Calculations on the (0001) Ta2CS surface (P6_3/mmc, #194) (different surface termination) with r2SCAN+rVV10 yield a surface energy of 1.25 J/m².

Calculations on PrPt (Cmcm, #63) with DFT-PBEsol (remark: 4f levels left out) yield a calculated band gap of 0.00 eV.